A15 Nb3Ge; DFT (PBE) (remark: doubtful); density of states within about 0.4 eV of the Fermi level: 1.054 states/eV per atom
TiSnS2Te2 (No. 156), P replacing S (PS) (next to 3 Sn), 1 in every 8 substituted; DFT-LDA; density of states within about 0.4 eV of the Fermi level: 0.395 states/eV per atom
skutterudite CoP3; DFT (PBEsol) (remark: doubtful); density of states within about 0.4 eV of the Fermi level: 0.050 states/eV per atom
SnSi2Ge3 (No. 156), neutral interstitial O (O_i), 24-atom supercell; DFT (PBEsol); density of states within about 0.4 eV of the Fermi level: 0.080 states/eV per atom
ZrSnTe (No. 129); LAK; density of states within about 0.4 eV of the Fermi level: 0.229 states/eV per atom
EuGe2-type CaSi2, Bi replacing Si (BiSi), 1 in every 18 substituted; revPBE+D3(BJ); density of states within about 0.4 eV of the Fermi level: 0.217 states/eV per atom
SrSnP (No. 129); LAK; density of states within about 0.4 eV of the Fermi level: 0.246 states/eV per atom
NbMoS4 (No. 187), neutral S-on-Nb antisite (SNb), 24-atom supercell; PBE+D3(BJ); density of states within about 0.4 eV of the Fermi level: 0.205 states/eV per atom
Co2Cu (No. 164); DFT (PBE); density of states within about 0.4 eV of the Fermi level: 0.814 states/eV per atom; spin polarisation near the Fermi level: -55.80 %; largest spin moment on one atom: 1.581 μB
Pt4NiPd3Si8 (No. 6); DFT (PBEsol); density of states within about 0.4 eV of the Fermi level: 0.264 states/eV per atom; energy of mixing from PtNiSi2 and PtPdSi2 in the Pm structure: 2.335 meV/atom
V3Al (Pm-3n), Ga substituting for Al, 25% Ga; r2SCAN meta-GGA (remark: doubtful); density of states within about 0.4 eV of the Fermi level: 1.149 states/eV per atom; spin polarisation near the Fermi level: -21.28 %; net spin moment of the cell: 7.279 μB
NiAl3 (No. 65); DFT (PBE); density of states within about 0.4 eV of the Fermi level: 0.417 states/eV per atom